Computed values

compound  symmetry  system  theory  result
gallium antimonide (GaSb)  F-43m  Si_Ga at the Sb core of the 90° Shockley partial dislocation, Burgers vector 1/6⟨112⟩, line along ⟨110⟩, glide plane (111), core structure: glide set, with the double-period reconstruction, one defect per 17.3 Å of line  DFT (r2SCAN)  distance from Si to its nearest atom (in the bulk, charge +1) 2.63 Å; Löwdin charge of Si (in the bulk, charge +1) 0.02 e
nickel (Ni)  Fm-3m  substitutional Si (Ni site) at the 1/2⟨110⟩ dislocation of edge character, Burgers vector 1/2⟨110⟩, line along ⟨112⟩, glide plane (111), one defect per 8.7 Å of line  RPBE  distance from Si to its nearest atom (at the core) 2.33 Å; Löwdin charge of Si (at the core) -0.63 e; Hirshfeld moment of Si (at the core) 0.05 μB; distance of its best site from the core's centre 3.7 Å; excess Voronoi volume of its best site in the clean core -2.6 %